With r²SCAN+rVV10, we obtain for GeS₄ (Fdd2, no. 43) a net spin moment of 0.00 Bohr magnetons per atom.
Calculations on Sn3Si (P-3) with DFT-r2SCAN yield a net spin moment of 0.00 Bohr magnetons per atom.